Computed values

When a Ga atom (bonded to 4 O at 1.83 to 1.85 Å) in amorphous InGaZnO4 (quenched structure 2, no defects) is calculated with LAK on r²SCAN geometries (remark: such values missed their lab check; a learned potential made the glass), the ⁷¹Ga quadrupolar coupling constant C_Q is -11.5 MHz.

When Be-doped InP (F-43m, 6.25% of In sites substituted, 1.2×10²¹ cm⁻³) (neutral dopants in a periodic supercell, lattice constants fixed at the undoped r2SCAN+rVV10 values, without SOC) is calculated with r2SCAN (remark: not checked against measurements), the ratio of doped to pristine band group velocity at the Fermi level, with supercell folding corrected for is 0.96, the fraction of spectral weight remaining in the unfolded band at the Fermi surface (FS) is 96 %, the site-projected band weight on Be (Fermi surface) is 0.9 % and the site-projected band weight at the Fermi surface (replaced atom, before doping) is 1.7 %.

When the (100) surface of Ag (elemental silver) in Fm-3m (16.4 Å slab model cut between planes separated by 2.05 Å, positions optimized in a (1×1) cell, silver site 2.00 Å deeper than the outermost atom) is calculated with r2SCAN, the atomic displacement along the outward surface normal from the bulk-truncated position is -0.01 Å, the in-plane shift Δr_∥ from the bulk lattice site is 0.00 Å, the q_Bader is 0.02 e and the nearest-neighbor Ag-Ag distance is 2.868 Å.

When the reaction Mo(CH2CHCH2)Cp(CO)2* → Mo(cyclo[CCHCHCHCH])(CH2CHCH2)(CO)2* + H* on Mo(110) precovered with 1.7 (Cp) per nm² (1.75 nm² surface supercell) is calculated with harmonic transition-state theory on r²SCAN+rVV10//rev-vdW-DF2 (remark: the same calculation in rev-vdW-DF2 missed its lab check on clean surfaces' barriers; an adsorbed state may be short-lived; may be too fast, as any rise to the separated fragments isn't counted), the log10 of the forward rate constant in s⁻¹ at 200 °C is 0.9, the log10 of the forward rate constant in s⁻¹ at 300 °C is 3.0 and the log10 of the forward rate constant in s⁻¹ at 400 °C is 4.4.

We ran RPBE at r²SCAN's lattice on the Ge_Si–P_Si pair in beta-silicon nitride in P63/m (C1 geometry, q = +1) and found that its ⟨d(P–N)⟩ over 4 N neighbors of the defect P is 1.661 Å.

When the N_O–Vac_O pair in HfO2 (hafnia) in Pca21 (charge 0, spin 1/2, on the O site with 3 Hf at a mean 2.10 Å and the O site with 4 Hf at a mean 2.18 Å, about C1 symmetry, nucleus: Hf with 6 O at 2.06 to 2.26 Å and 1 N at 2.14 Å, 6.39 Å from the atom with the most spin) is calculated with HSE06 (remark: hardly checked against measurements for such a metal; the electron may be partly the host's own; the orbital term is left out, and may be large; the isotropic part lacks core polarization), the isotropic component of the ¹⁷⁷Hf hyperfine tensor is 26.4 MHz and the ¹⁷⁷Hf dipolar HFC A_dip (A∥ = A_iso + 2A_dip) is 0.87 MHz.

We ran ωB97M-V//ωB97X-D3(BJ) on the gas-phase ligand exchange Ru(C2H5)Cp(CO)2 + Al(CH3)3 → Ru(CH3)Cp(CO)2 + Al(C2H5)(CH3)2 (remark: not checked against measurements) and found that its enthalpy of reaction at 298 K is 13.1 kJ/mol, its Gibbs free energy change for the reaction at 100 °C and 1 bar is 9.0 kJ/mol, its Gibbs free energy change for the reaction at 200 °C and 1 bar is 7.7 kJ/mol, its Gibbs free energy change for the reaction at 300 °C and 1 bar is 6.5 kJ/mol and its Gibbs free energy change for the reaction at 400 °C and 1 bar is 5.2 kJ/mol.

When the dissociation of adsorbed SiCl2I2 into adsorbed SiCl2I and I on the Ni/Si-terminated NiSi(111) surface is calculated with RPBE//rev-vdW-DF2 (remark: the reactant is unbound in this method, so this means little), the E_a from the adsorbed reactant is 0.23 eV.

We ran r²SCAN+rVV10 on the reaction Si-H* + HfCp(NMe2)3 → Si-Hf(C5H5)(NMe2)2* + HNMe2 (ligand exchange on a hydrogen-ended surface) on Si(100)-2×1 with both atoms of every dimer capped by a single H (surface cell area 1.18 nm²) and found that its zero-point vibrational energy (ZPVE) correction to the barrier height, measured from the adsorbed state is -0.03 eV, its difference in zero-point energy between the transition state and the separated reactants is -0.02 eV, its ZPE correction to the adsorption energy of the unreacted adsorbed state is 0.01 eV and its ZPE correction to the reaction energy, separated reactants → separated products is 0.11 eV.

We ran optB88-vdW//rev-vdW-DF2 on flake-C10 adsorbed on Rh(111) (flake-C10: two fused rings of six bare carbon atoms) (remark: the same calculation in rev-vdW-DF2 missed its lab check) and found that its formation energy relative to CH4(g) and H2(g) is 17.56 eV.

We ran PBE0-D3(BJ) on gaseous CuCl(NMe3) and found that its Cu-Cl bond length (central atom to ligand) is 2.060 Å, its Cu-N bond length (central atom to ligand) is 1.937 Å, its intrinsic atomic orbital (IAO) charge of the central Cu atom is 0.52 e and its Bader charge of the central Cu atom is 0.50 e.

We ran r²SCAN ΔSCF on r²SCAN+rVV10 geometries on a Zr atom (in Cl3Zr; bonded to 3 Cl, and to 3 O of the surface) of the adsorbed product of the step O-H* + ZrCl4 → O-ZrCl3* + HCl on hydroxylated α-Al2O3 (0001) facet with bridge-bonded OH at a surface concentration of 15.3/nm² (adsorption density 0.73 nm⁻²) (remark: not checked against measurements; the product may have lower forms; less sure for a transition metal in a compound) and found that its shift in Zr 3d5/2 core ionisation energy relative to zirconium attached to 4 Cl in ZrCl4 gas is -3.05 eV, its initial-state component of the Zr 3d5/2 binding energy shift with respect to Zr coordinated by 4 Cl atoms in gaseous ZrCl4 is -2.15 eV and its final-state component ΔE_final of the Zr 3d5/2 shift from Zr bonded to 4 Cl in ZrCl4 gas is -0.90 eV.